Computed values

At the ωB97M-V//r2SCAN+rVV10 level, the ligand transfer F* + NbCl5 → Cl* + NbFCl4, which hands Cl to a top Si atom (originally bonded to 3 O and 1 F) on low-cristobalite SiO$_{2}$(101) with 4.9 F per nm² (1.63 nm² cell) (remark: r2SCAN+rVV10 missed its lab check on barriers; a higher saddle may lie on the way) shows an E(TS) − E(adsorbed state) of 1.04 eV, an energy of the transition state relative to the isolated reactants of 0.54 eV, a reverse activation energy from the adsorbed products of 0.78 eV and an overall energy barrier, desorption included (largest energy rise from any state to any later state) of 1.04 eV.
According to r2SCAN+rVV10, the reaction SiH3Cl(g) → SiH2Cl* + H* (dissociative adsorption) at two neighbouring rebonded atoms at a step's foot (bare Si and bare Si) on otherwise H-covered Si(001)-2×1 with rebonded SB steps (4.73 nm² cell) (remark: this method missed its lab check on barriers; a barrierless path may exist) has a barrier height referenced to the adsorbed state of 0.05 eV, an apparent activation energy (TS relative to the separated reactants) of -0.26 eV, a reverse reaction barrier of 2.31 eV and a maximum uphill energy along the reaction pathway, from any state to any later one of 0.05 eV.